With r2SCAN, we obtain for tetragonal ordered ScCdIn₀.₅Ga₀.₅C₂ (space group I4̄2m) (remark: doubtful: the cell and its end members may not have kept one structure) a ΔH_mix relative to ScCdInC₂ (P4̄m2) and ScCdGaC₂ (P4̄m2) of -3.864 meV atom⁻¹.